Calculations on B on Al's site next to Li on Al's site in wurtzite AlN (space group P63mc) (charge -1, spin 1/2, about C1 symmetry, nucleus: Al with 4 N at 1.87 to 1.95 Å, 1.95 Å from the atom with the most spin) with HSE06 yield a ²⁷Al quadrupolar coupling constant of 5.52 MHz, a η_EFG of 0.27, a Voronoi spin population of the atom of -0.001 electrons, a spin-up minus spin-down s occupation in the atom's PAW sphere of -0.003 electrons, a p contribution to the site's PAW-sphere spin magnetisation of -0.005 electrons and an integrated d spin density inside the atomic PAW sphere of 0.003 electrons.